| formula | symmetry | method | bulk modulus [GPa] | experiment |
|---|---|---|---|---|
| In4Sb3As | P-43m | PET-OMat-S (machine-learned potential) | 37 | - |
| SnPb3Se4 | Pm-3m | PBEsol | 55 | - |
| Cd4TeSe3 | P-43m | LDA | 54 | - |
| MgGeN2 | P3m1 | PET-OMat-S (machine-learned potential) | 125 | - |
| TaScLi2 | Pmm2 | LDA | 60 | - |
| B2 RuAl | Pm-3m | PET-MAD-S 1.6 (machine-learned potential) | 200 | bulk modulus 208 GPa |
| AlGaInP3 | P3m1 | PET-OMat-S (machine-learned potential) | 71 | - |
| Ta5SbAs3 | Cm | PET-OMAD-S (machine-learned potential) | 121 | - |
| GaNi2As | Pmc21 | PBEsol | 147 | - |
| Zn4Mg4TeSe7 | Pm | PET-OMat-S+D3(BJ) (machine-learned potential) | 52 | - |
| rock-salt TiN | Fm-3m | PET-OMAD-S (machine-learned potential) | 283 | bulk modulus 325 GPa (cubic) |
| Mo4S2Se5Te | P3m1 | GFN1-xTB (tight binding) | 49 | - |
| L12 Au3Ag | - | PBE | 127 | - |
| Al2Ga2P3N | I-42m | PET-OMat-S (machine-learned potential) | 93 | - |
| InGaSeTe | R3m | PBE+D3(BJ) | 27 | - |
| Mg7CaSi4 | P-43m | MACE-MPA-0+D3(BJ) (machine-learned potential) | 56 | - |
| PbSi5Ge3C3 | Cm | PET-MAD-S 1.6 (machine-learned potential) | 103 | - |
| Ni3PdSi4 | Pm | PBE | 162 | - |
| In2B2AsP3 | Pm | PBEsol | 84 | - |
| SnRbCsCl6 | F-43m | PET-MAD-S 1.6+D3(BJ) (machine-learned potential) | 15 | - |
| Ta2HfC3 | Cmcm | PET-OMat-S (machine-learned potential) | 284 | - |
| HfTi3N4Cl4 | Cmm2 | PET-OMAD-S+D3(BJ) (machine-learned potential) | 55 | - |
| RbCsBrI | I4/mmm | PET-OMat-S (machine-learned potential) | 11 | - |
| diamond cubic Si | Fd-3m | r2SCAN | 97 | bulk modulus 98 GPa (isothermal) |
| Si7Ge | P-43m | Tersoff (force field) | 95 | - |
| Co5Os | R32 | PET-OMat-S (machine-learned potential) | 162 | - |
| chalcopyrite BeSiAs2 | - | PBE | 77 | - |
| MoSiC2 | P-4m2 | PET-OMAD-S (machine-learned potential) | 215 | - |
| Ga2TeSe | P-6m2 | PBE+D3(BJ) | 29 | - |
| cubic PtRb2I6 | - | PBEsol | 13 | - |
| V4Fe4Bi3Sb | P-43m | r2SCAN | 158 | - |
| B1 YN | - | PBE | 160 | - |